the reaction Ru(dmbd)(CO)2* → Ru(dmbd)(CO)* + CO* on Ru/Si-terminated CsCl-type RuSi(110) (dmbd: 2,3-dimethylbutadiene) was studied in r²SCAN+rVV10//rev-vdW-DF2 (remark: this method puts whole depositions too far uphill), where its reaction energy (each species adsorbed separately) equals -0.56 eV. Within rev-vdW-DF2//r²SCAN+rVV10, the etch step (*N)2SiF2 + CH2F2(g) → (*N)SiF3 + *N(CH2F) (CH2F2 breaking the Si-N back bond; once the site has reacted with 1 HF; the site also has a dative bond to *NH2) on (0001) surface of β-Si₃N₄ with 6.0 NH₂ nm⁻² and 6.0 NH nm⁻² (in-plane supercell area: 1.50 nm2) (remark: not checked against measurements; other bonds change too) is found to have a reaction energy (from the separated reactants to the product, at the best site found) of -0.27 eV. the reaction MoOCl2* → MoOCl* + Cl* on Si-terminated Mo3Si(110) was studied in rev-vdW-DF2 (remark: this method puts whole depositions too far uphill), where its reaction energy (each species adsorbed separately) equals -0.03 eV. the reaction Ni(tmeda)(CH3)Cl* + H* → Ni(tmeda)Cl* + CH4* on Al/Ni-terminated NiAl(110) (tmeda: tetramethylethylenediamine) was studied in rev-vdW-DF2 (remark: this method puts whole depositions too far uphill; a bond is so stretched that an adsorbate may be little more than its pieces), where its reaction energy (each species adsorbed separately) equals -1.29 eV. the Ti(C₂H₄)(CH₃)Cl₂* → Ti(CH₃)Cl₂* + C₂H₄* reaction on aluminum-terminated γ-TiAl(110) was studied in rev-vdW-DF2 (remark: this method puts whole depositions too far uphill), where its reaction energy (each species adsorbed separately) equals 0.50 eV. The reaction O-[C4H12NSi]* + HfCp(NMe2)3 → O-Hf(C5H5)(NMe2)2* + [C4H12NSi]NMe2 (HfCp(NMe2)3 = (cyclopentadienyl)tris(dimethylamido)hafnium) at a full inhibitor layer of bis(dimethylamino)dimethylsilane (bound by SiMe2(NMe2)2 + H* → SiC4H12N* + C2H7N; 2.1 per nm²) on amorphous SiO₂ surface with an OH density of 4.1 nm⁻² (1.45 nm² periodic slab model) was studied in HSE06-D3(BJ)//r²SCAN+rVV10 (remark: not checked against measurements; one patch of a glass that a learned potential made; the slab has a lower form), where its reaction energy (from the separated reactants to the adsorbed products) equals 0.70 eV and its reaction energy (from the separated reactants to the separated products) equals -0.42 eV. splitting of CH₃CH* into co-products CH₃* and CH* on the (111) face of iridium was studied in optB88-vdW//rev-vdW-DF2 (remark: not checked against measurements), where its reaction energy (each species adsorbed separately) equals -0.44 eV. The reaction O-H* + Ru(C6H6)(chd) → O-Ru(chd)(C6H6·H)* (Ru(C6H6)(chd) = (benzene)(1,3-cyclohexadiene)ruthenium) on amorphous Al₂O₃ surface with an OH density of 7.2 nm⁻² (1.11 nm² periodic slab model) was studied in rev-vdW-DF2//r²SCAN+rVV10 (remark: not checked against measurements; one patch of a glass that a learned potential made; the slab has a lower form), where its reaction energy (from the separated reactants to the adsorbed products, with the surface annealed) equals 0.04 eV. The reaction Sn (second layer) + Ge (top layer) → Sn (top layer) + Ge (second layer) (direct exchange between the top two layers; the two bonded atoms swap places directly, with no adatom or vacancy to help) on H-covered Ge(001)-2×1 (2.56 nm² cell) was studied in HSE06-D3(BJ)//r²SCAN+rVV10 (remark: not checked against measurements), where its reaction energy equals 0.04 eV. The reaction Hf(MeCp)2Me(OMe) → C14H19HfO* + H* (by C-H scission; Hf(MeCp)2Me(OMe) = methoxo(methyl)bis(methylcyclopentadienyl)hafnium) at a full inhibitor layer of acetic acid (bound by AcOH → C2H3O2* + ½ H2; 7.4 per nm²), less one molecule per cell, on bare W(110) slab (1.48 nm² periodic slab model) was studied in rev-vdW-DF2//r²SCAN+rVV10 (remark: not checked against measurements; a product has no bond to the surface, and might desorb), where its reaction energy (from the separated reactants to the adsorbed products) equals 0.93 eV. Within RPBE//r²SCAN+rVV10, the reaction Ru(tmm)(CO)3 → C7H5O3Ru* + H* (by C-H scission; Ru(tmm)(CO)3 = tricarbonyl(trimethylenemethane)ruthenium) on bare Pt(111) slab (1.07 nm² periodic slab model) (remark: not checked against measurements; its electronic state is in doubt) is found to have a reaction energy (from the separated reactants to the adsorbed products) of -0.46 eV. *MoOCl₄ + *H → *MoOCl₃ + *HCl on MoSi₂(101̄1) (hexagonal, Si-terminated) was studied in rev-vdW-DF2 (remark: this method puts whole depositions too far uphill), where its reaction energy (each species adsorbed separately) equals 0.67 eV. Within optB88-vdW//rev-vdW-DF2, the surface reaction CH₃C(CH₂)NCCHN_ads → CH₃C(CH)NCCHN_ads + H_ads on CoSi(100), Co/Si termination (remark: not checked against measurements) is found to have a reaction energy (each species adsorbed separately) of 0.51 eV. Within r²SCAN+rVV10//rev-vdW-DF2, the reaction Ru(dmbd)(CO)* → Ru(dmbd)* + CO* on Ru(10-11) (dmbd: 2,3-dimethylbutadiene) (remark: this method puts whole depositions too far uphill) is found to have a reaction energy (each species adsorbed separately) of 0.16 eV. Within optB88-vdW//rev-vdW-DF2, the reaction Mo(CO)5* → Mo(CO)4* + CO* on Mo(321) (remark: this method puts whole depositions too far uphill) is found to have a reaction energy (each species adsorbed separately) of -1.03 eV. Within r²SCAN+rVV10, the reaction Hf(NMe2)4 → Hf(NMe2)3* + NMe2* (dissociative adsorption) on clean AlN(101̄0) (0.93 nm² simulation cell) (remark: not checked against measurements) is found to have a reaction energy (from the separated reactants to the product) of -5.32 eV and a reaction energy (from the separated reactants to the product, at the best site found) of -5.69 eV. Within optB88-vdW//r²SCAN+rVV10, the reaction Hf(NMe2)4 → HfC8H24N4(H)* (in which the surface's O-H bond parts, with what it took from the surface in brackets; Hf(NMe2)4 = tetrakis(dimethylamido)hafnium) at a full inhibitor layer of 1,3-dimethylimidazol-2-ylidene (bound by IMe + H* → C5H9N2*; 0.8 per nm²) on amorphous HfO₂ surface with an OH density of 6.7 nm⁻² (1.19 nm² periodic slab model) (remark: not checked against measurements; one patch of a glass that a learned potential made; other bonds change too) is found to have a reaction energy (from the separated reactants to the adsorbed products) of -2.54 eV. The reaction Si-N + HF → Si-F + H-N of one molecule with one Si-N bond in Si₅₂N₅₆H₁₆ model of Si-rich a-SiN:H with 13% hydrogen content (site-averaged over 3 representative bonds) was studied in PBE0-D3(BJ) on r²SCAN+rVV10 geometries (remark: the same calculation in r2SCAN+rVV10 missed its lab check on reaction energies; the glass is a bond-switching model; many such bonds gave no path; at some sites the attacked bond doesn't fully break), where its reaction energy (from the free gas and the empty glass, negative if favourable) equals 0.65 eV. The reaction Cl* + H* → HCl(g) (recombinative desorption) at neighbouring atoms of two dimers in one row (Si-Cl and Si-H) on H-covered silicon (001) surface with 2×1 periodicity, apart from the reaction site, containing one Ge atom in the nearest like top-layer site not bonded to the reaction site (2.36 nm² simulation cell) was studied in r²SCAN+rVV10 (remark: not checked against measurements), where its reaction energy (to the separated products) equals 3.16 eV, its reaction energy (to the adsorbed products, before desorption) equals 3.12 eV and its desorption energy of the gaseous product equals 0.04 eV. H atom transfer from adsorbed SiHI₃ to the Si-terminated CoSi₂(111) surface, leaving SiI₃* was studied in r²SCAN+rVV10//rev-vdW-DF2 (remark: not checked against measurements), where its reaction energy (each species adsorbed separately) equals -1.43 eV. Within r²SCAN+rVV10//rev-vdW-DF2, the surface reaction Ta(NH₃)Cl(a) → Ta(NH₃)(a) + Cl(a) on the N termination of ε-TaN(101̄1) (remark: this method puts whole depositions too far uphill) is found to have a reaction energy (each species adsorbed separately) of 0.16 eV. the reaction Ni(CH2CHCH2)* + H* → Ni* + CH3CHCH2* on Ni/Si-terminated NiSi(111) was studied in rev-vdW-DF2 (remark: this method puts whole depositions too far uphill), where its reaction energy (each species adsorbed separately) equals -0.03 eV. the carbon-depositing step COH* → OH* + C* on the (211) face of rhodium was studied in RPBE//rev-vdW-DF2 (remark: not checked against measurements), where its reaction energy (each species adsorbed separately) equals -0.36 eV. the reaction Al(C2H5)* → Al* + C2H5* on Al-terminated Al3Ti(110) was studied in rev-vdW-DF2 (remark: this method puts whole depositions too far uphill), where its reaction energy (each species adsorbed separately) equals 0.48 eV. The reaction O-H* + (O)2Zr(NMe2)2* → (O)3Zr(NMe2)* + HNMe2 (later ligand exchange; following O-H* + Zr(NMe2)4 → O-Zr(NMe2)3* + HNMe2 and then O-H* + O-Zr(NMe2)3* → (O)2Zr(NMe2)2* + HNMe2; the grafted Zr is bonded to four O of the surface) on hydroxylated monoclinic ZrO2(-111), with 4.5 bridging OH per nm² (1.33 nm² cell) was studied in rev-vdW-DF2//r²SCAN+rVV10 (remark: not checked against measurements; may be largely strain; the initial surface has a lower form), where its reaction energy (to the separated products) equals 1.34 eV and its reaction energy (to the adsorbed products, before desorption) equals -0.19 eV. Within optB88-vdW//rev-vdW-DF2, the reaction Cu(dmap)2* → Cu(CH3N(CH3)CH2CH(CH2)O)(dmap)* + H* on Al-terminated θ-CuAl2(001) (dmap: 1-dimethylamino-2-propoxide) (remark: this method puts whole depositions too far uphill; a bond is so stretched that an adsorbate may be little more than its pieces) is found to have a reaction energy (each species adsorbed separately) of 0.35 eV. The reaction HfCp(OMe)3 → Hf(C5H5)(OMe)2* + OMe* (HfCp(OMe)3 = (cyclopentadienyl)trimethoxohafnium) on bare Co(0001) (0.84 nm² cell) was studied in r²SCAN+rVV10 (remark: not checked against measurements), where its reaction energy (from the separated reactants to the adsorbed products, with the surface annealed) equals -2.04 eV. Within r²SCAN+rVV10, the reaction AlMe3 → AlMe2* + Me* (AlMe3 = trimethylaluminium) at a full inhibitor layer of butanethiol (bound by BuSH → C4H9S* + ½ H2; 6.1 per nm²) on bare Cu(111) slab (1.48 nm² periodic slab model) (remark: not checked against measurements; the inhibitors move aside, over an unknown barrier) is found to have a reaction energy (from the separated reactants to the adsorbed products) of 2.59 eV. The reaction [C5H13O2Si]* + Ru(tmm)(CO)3 → [C5H13O2Si]Ru(tmm)(CO)2* + CO (Ru(tmm)(CO)3 = tricarbonyl(trimethylenemethane)ruthenium) at a full inhibitor layer of trimethoxy(propyl)silane (bound by Si(nPr)(OMe)3 + H* → SiC5H13O2* + CH4O; 1.6 per nm²), less one molecule per cell, on amorphous Ta₂O₅ surface with an OH density of 4.7 nm⁻² (1.27 nm² periodic slab model) was studied in r²SCAN+rVV10 (remark: not checked against measurements; one patch of a glass that a learned potential made; the slab has a lower form), where its reaction energy (from the separated reactants to the adsorbed products) equals 0.73 eV and its reaction energy (from the separated reactants to the separated products) equals 1.05 eV. the reaction TiCp(NH)Cl* → TiCpNCl* + H* on N/Ti-terminated TiN(100) was studied in RPBE//rev-vdW-DF2 (remark: this method puts whole depositions too far uphill), where its reaction energy (each species adsorbed separately) equals 0.90 eV. Within rev-vdW-DF2 on r²SCAN+rVV10 geometries, the reaction Si-O + H2 → Si-H + H-O of one molecule with one Si-O bond in methyl-terminated OSG (SiCOH) with Me/Si ≈ 0.33 (Si₃₀C₁₀O₅₅H₃₀ cell) (for cleavage of one 1.63 Å bond selected for a low transition-state energy, where the attacked Si has 4 O neighbors and the departing O has 2 Si neighbors, with an Si–O–Si angle of 126°) (remark: the same calculation in r2SCAN+rVV10 missed its lab check on reaction energies; the glass is a bond-switching model) is found to have a reaction energy (from the free gas and the empty glass, negative if favourable) of 0.97 eV. The reaction Ga (adatom) + Si (top layer) → Ga (top layer) + Si (adatom) (an adatom's exchange into the top layer) on clean Si(001)-2×1, strained by +3.0% in its plane (2.51 nm² cell) was studied in rev-vdW-DF2//r²SCAN+rVV10 (remark: not checked against measurements; a bare dimer is flat rather than buckled in some state; its electronic state is in doubt; on this stretched face a flat dimer may be lower), where its reaction energy equals 0.27 eV.